Calculated properties

tetragonal Ni3 Rh2 in I4/mmm, tetragonal by DFT (r2SCAN) -> ΔE_f 0.0 eV per atom